First-principles data

## CsKNa2Mg4Bi4 (I4mm, no. 107)
TASK results
theoretical band gap: 1.95 eV

## C2H5N11O2 (P-1, no. 2), at p = 1.5 GPa
HSE06+D3 results
theoretical band gap: 3.20 eV